Simulation summary

compound & system & theory & remark & result \\
\hline
gas-phase reaction SiH3(NsBu2) → SiH3 + NsBu2 & - & CCSD(T)//PBE0-D3(BJ) & not checked against measurements & enthalpy of bond dissociation at 298 K 361.4 kJ/mol \\
the gas-phase reaction Cr(CO)5(thf) → Cr(CO)4(thf) + CO & thf: tetrahydrofuran & ωB97M-V//PBE0-D3(BJ) & this method missed its lab check & enthalpy of bond dissociation at 298 K 123.8 kJ/mol; ΔGr at 298 K and 1 bar 78 kJ/mol; ΔGr at 500 K and 1 bar 46 kJ/mol; ΔGr at 700 K and 1 bar 13 kJ/mol \\
gas-phase reaction Ge(NMe2)3(OiPr) → Ge(NMe2)2(OiPr) + NMe2 & - & CCSD(T)//PBE0-D3(BJ) & not checked against measurements & enthalpy of bond dissociation at 298 K 323.5 kJ/mol \\
the gas-phase reaction SeClBr → SeCl + Br & - & CCSD(T)//PBE0-D3(BJ) & - & enthalpy of bond dissociation at 298 K 194.0 kJ/mol \\
the gas-phase reaction SnMe3(OEt) → SnMe3 + OEt & - & PBE0-D3(BJ) & not checked against measurements & enthalpy of bond dissociation at 298 K 321.8 kJ/mol; molar reaction entropy Δ_rS_m at 298 K and 1 bar 177 J/(mol K) \\
gas-phase reaction SnH2(OMe2) → SnH2 + Me2O & - & CCSD(T)//PBE0-D3(BJ) & not checked against measurements & enthalpy of bond dissociation at 298 K 64.2 kJ/mol \\
the gas-phase reaction ZrCl2(OiPr)2 → ZrCl(OiPr)2 + Cl & - & CCSD(T)//PBE0-D3(BJ) & not checked against measurements & enthalpy of bond dissociation at 298 K 492.1 kJ/mol \\
gas-phase reaction Ag(hfac)(PF3) → Ag(hfac) + PF3 & hfac: hexafluoroacetylacetonato & r²SCAN-D4//PBE0-D3(BJ) & not checked against measurements & enthalpy of bond dissociation at 298 K 127.5 kJ/mol \\
gas-phase reaction Si(OMe)3(SH) → Si(OMe)3 + SH & - & CCSD(T)//PBE0-D3(BJ) & not checked against measurements & enthalpy of bond dissociation at 298 K 405.2 kJ/mol \\
the gas-phase reaction TaEt2 → TaEt + Et & - & ωB97M(2)//PBE0-D3(BJ) & - & enthalpy of bond dissociation at 298 K 318.7 kJ/mol \\
the gas-phase reaction TiCl3(NMe2) → TiCl2(NMe2) + Cl & - & PBE0-D3(BJ) & - & enthalpy of bond dissociation at 298 K 396.1 kJ/mol; molar reaction entropy Δ_rS_m at 298 K and 1 bar 135 J/(mol K) \\
gas-phase reaction NH2I → NHI + H & - & CCSD(T)//PBE0-D3(BJ) & not checked against measurements & enthalpy of bond dissociation at 298 K 396.4 kJ/mol \\
gas-phase reaction Ir(hfac)(C2H4)2 → Ir(hfac)(C2H4) + C2H4 & hfac: hexafluoroacetylacetonato & ωB97M(2)//PBE0-D3(BJ) & not checked against measurements & enthalpy of bond dissociation at 298 K 247.3 kJ/mol \\
gas-phase reaction SbMe2F → SbMe2 + F & - & PBE0-D3(BJ) & - & enthalpy of bond dissociation at 298 K 445.5 kJ/mol; molar reaction entropy Δ_rS_m at 298 K and 1 bar 131 J/(mol K) \\
gas-phase reaction NbCl5(NMe3) → NbCl5 + NMe3 & - & ωB97M-V//PBE0-D3(BJ) & not checked against measurements & enthalpy of bond dissociation at 298 K 93.4 kJ/mol; ΔGr at 298 K and 1 bar 39 kJ/mol; ΔGr at 500 K and 1 bar 1 kJ/mol; ΔGr at 700 K and 1 bar -35 kJ/mol \\
the gas-phase reaction Cu(OtBu) → Cu + OtBu & - & ωB97M(2)//PBE0-D3(BJ) & not checked against measurements & enthalpy of bond dissociation at 298 K 271.3 kJ/mol \\